Simulation summary

formula, system, functional, remark, result
HfF4 surface with (100) orientation, "reaction HfI2* + 2 F* → Hf vacancy + HfF2I2(g) at a top Hf atom (originally bonded to 6 F), surface area of 1.52 nm² per cell", HSE06-D3(BJ)//r2SCAN+rVV10, not checked against measurements; a state may be metastable, E_des of the etch product 3.16 eV
the gas-phase dissociative ionization e⁻ + MoCl3I → MoCl3 + I⁺ + 2 e⁻, -, CCSD(T)//ωB97X-D3(BJ), "not checked against measurements; some of this molecule's thresholds have a large triples correction; includes a large, rough spin-orbit shift", thermochemical threshold at 0 K 12.33 eV
adsorbed CH3O on Ir(111) with preadsorbed F at 13.6 atoms/nm², in-plane cell area 1.03 nm², rev-vdW-DF2, -, adsorbate net charge from Bader charge analysis -0.05 e; ΔWF on adsorption -0.76 eV; highest adsorbate normal-mode frequency (harmonic approximation) 3009 cm⁻¹
"(Al, W)-codoped t-Hf0.5Zr0.5O2 (P42/nmc) with dopants on 6.25% and 3.12% of cation sites, respectively", "fully relaxed Zr15Hf14Al2WO64 supercell, one special quasi-random structure", PBEsol, "not checked against measurements; the tetragonal cell is distorted, and is tetragonal only on average; the cell is held, and may deform if free", mean optical dielectric constant 5.28